Simulation summary

r2SCAN+rVV10 predicts that the reaction Hf-O + H2O → Hf-OH + H-O of one molecule with one Hf-O bond in La2Hf2O7 (amorphous) (at one 2.27 Å bond picked as typical, with the attacked Hf bonded to 6 O, and the leaving O to 2 Hf and 2 La at angles of 90°, 97° and 171° to the bond, in the product) (remark: a learned potential made the glass; other bonds change too; the molecule falls apart with no barrier) has a leaving-group distance d(Hf–O_lg) at the attacked Hf of 3.09 Å, a d(Hf–O) between the attacked atom and the O from the molecule of 2.22 Å, a distance between the attacking molecule's oxygen and the transferring hydrogen of 2.26 Å and a distance between the leaving-group oxygen and the transferring hydrogen of 1.01 Å.